DFT (r2SCAN) run on La_i in amorphous Ta50Si20N30, relaxed from the largest voids, site-averaged (remark: this method missed its lab check; a learned potential made the glass; some hops end in hardly any well; single hops understate the barrier to diffusion) finished: barrier of the easiest single hop = 1.38 eV, solution energy at the easiest hop's saddle (against bulk La) = 2.53 eV